Computed values

PBE run on MnFeTe2 (manganese iron telluride) (P-3m1) finished: Fermi-surface average of vF = 3.594 10⁵ m/s, largest local magnetic moment (spin contribution) = 3.644 μB